Computed values

Crystal, Space group, Functional, Result
Cm2PoO2, #139, hybrid DFT (HSE06), theoretical direct band gap 1.86 eV
Pt2Pd7, #162, DFT (r2SCAN), d_NN(Pd–Pd) 2.76 Å; Pd–Pt nearest-neighbor distance 2.77 Å
Ti3In, Pm-3n, DFT (r2SCAN), d_NN(Ti–Ti) 2.62 Å; Ti–In nearest-neighbor distance 2.93 Å
GaZn2Au4Mg, #166, DFT (r2SCAN), "resistivity × MFP, worst axis 11.1 ×10⁻¹⁶ Ω m²"
NpBrClF, #160, r²SCAN+rVV10, mean Bader charge on neptunium atoms 2.17 e; mean Bader charge on bromine atoms -0.66 e; mean Bader charge on chlorine atoms -0.71 e; mean Bader charge on fluorine atoms -0.80 e
quaternary Heusler SnNiCoMn, #216, DFT (r2SCAN), Mn 3d partial density of states at the Fermi level per eV per Mn atom 0.14; Co 3d partial density of states at the Fermi level per eV per Co atom 0.12; Ni 3d partial density of states at the Fermi level per eV per Ni atom 0.24; Sn 5s partial density of states at the Fermi level per eV per Sn atom 0.034; Sn 5p partial density of states at the Fermi level per eV per Sn atom 0.21
PdNi3, #25, DFT (r2SCAN), ΔE_f 0.10 eV per atom
C3H7NO4, #33, r²SCAN + SOC, SOC-induced valence-band spin splitting 2 meV; magnitude of the conduction-band spin splitting 0.00 meV
Bi4PdNi2, #12, DFT (r2SCAN), Pd quadrupolar coupling constant C_Q (absolute value) 89.2 MHz; Pd NQR frequency ν_NQR (highest line) 26.7 MHz
dibasic lead sulfate (Pb3O2(SO4)), #63, r²SCAN+rVV10, per-atom electron population of the occupied O(2p) states 4.9; occupied O 2p band center relative to the valence band maximum -3.33 eV
EuTeO4, #3, DFT (r2SCAN), Fermi-level DOS including spin-orbit effects 0.72 per eV per atom
K2CaSi2O5(CO3), P6322, DFT (r2SCAN), per-atom electron population of the occupied O(2p) states 5.1; occupied O 2p band center relative to the valence band maximum -3.32 eV
Au3Zn, Cmce, DFT (r2SCAN), CIELAB lightness 86; a* 7; b* 8; CIELAB chroma C* 11
NbOsRbO6, #8, hybrid DFT (HSE06), theoretical direct band gap 1.40 eV
Bi4Pt3PdBa2, #115, r²SCAN+rVV10, Pt–Bi nearest-neighbor distance 2.75 Å; Pd–Bi nearest-neighbor distance 2.79 Å; Ba–Pd nearest-neighbor distance 3.57 Å
Cu2Ba3Sb4, #12, r²SCAN+rVV10, Cu–Sb nearest-neighbor distance 2.64 Å; Ba–Sb nearest-neighbor distance 3.39 Å; Ba–Cu nearest-neighbor distance 3.46 Å